| Formula | System | Functional | Remark | Result |
|---|---|---|---|---|
| Si vacancy near the interface of a HfO2/SiO2 stack on Si(001) | Si side of interface 1 (upper Si(001) face adjoining SiO2), depth 7.2 Å, site with 4 Si neighbors | TASK | one site in one model; one charge is only metastable; a nearby site is lower; a lower state of another sort isn't counted; the same calculation in HSE06 missed its lab check | Fermi energy relative to the Si VBM at which charge states +2 and +1 are equally stable -0.42 eV |
| Si vacancy with 4 added H atoms near the Si3N4/Si(001) interface | 1.2 Å from interface 1 on the Si side | HSE | one site in one model; one charge is only metastable; a nearby site is lower; a lower state of another sort isn't counted; includes a wider rearrangement of the stack; its depth differs with its charge; this method missed its lab check | Fermi energy relative to the Si VBM at which charge states +2 and +1 are equally stable -0.44 eV |
| regular Si-Si bond with added H and F near the interface of SiO2 on Si(001) (model 3) | 1.6 Å from interface 1 on the Si side | HISS | one site in one model; one charge is only metastable; the defect moves or rebonds away from this site; its depth differs with its charge; the same calculation in HSE06 missed its lab check | Fermi energy relative to the Si VBM at which charge states +1 and 0 are equally stable -0.13 eV |
| O_i close to the Si(001)–Si4O5N2 boundary | 2.7 Å inward from interface 1 in amorphous Si4O5N2, bonded to 1 N + 1 Si at q = 0 and to 2 Si at q = -2 | r²SCAN | one site in one model; not converged with the cell's size; the same calculation in HSE06 missed its lab check | Fermi energy relative to the Si VBM at which charge states -1 and -2 are equally stable 0.34 eV |